Calculated properties

Sr2ScTaO6 in P4/mmm; DFT (PBEsol) (remark: doubtful: it includes the strain energy of another functional's geometry); formation enthalpy: -3.4 eV atom⁻¹
Cu$_3$Li$_3$PAs in P3m1; r2SCAN+rVV10 (remark: doubtful: it includes the strain energy of another functional's geometry); formation enthalpy: -0.4 eV atom⁻¹
Ti$_2$HfBa$_3$O$_9$ in P4mm; SevenNet-l3i5+D3(BJ) (machine-learned potential) (remark: doubtful); formation enthalpy: -3.3 eV atom⁻¹
LaP3O9 in C2221; DFT-LDA (remark: doubtful: it includes the strain energy of another functional's geometry); formation enthalpy: -2.8 eV atom⁻¹
SnVSe$_4$ in P2/m; r2SCAN+rVV10 (remark: doubtful: it includes the strain energy of another functional's geometry); formation enthalpy: -0.6 eV atom⁻¹
TiSnPb$_2$O$_6$ in P4mm; DFT (PBE); formation enthalpy: -1.9 eV atom⁻¹
Ge$_3$S$_4$Se$_2$ in P$\bar{3}$m1; rev-vdW-DF2 (remark: doubtful: it includes the strain energy of another functional's geometry); formation enthalpy: -0.2 eV atom⁻¹
SiO$_2$ in Ima2; LAK (remark: doubtful: it includes the strain energy of another functional's geometry); formation enthalpy: -3.0 eV atom⁻¹ [expt.: SiO2 (low quartz (α-quartz), P3121): formation enthalpy -910.9 kJ/mol, or -3.147 eV/atom (298 K)]